Simulation summary

- cubic BP, substitutional Ca on the B site (Ca_{B}): r2SCAN Bader charge of the Ca atom in charge state +1 1.23 e, Bader charge of the Ca atom in charge state 0 1.23 e, Bader charge of the Ca atom in charge state -1 1.24 e
- α-Ga2O3, substitutional Ca on the Ga site (Ca_{Ga}): r2SCAN Bader charge of the Ca atom in charge state +1 1.55 e, Bader charge of the Ca atom in charge state -1 1.54 e